At the LDA level, a 2D slab of GeC (No. 194) (2-layer stack) shows an ionization potential (IP) of 4.89 eV.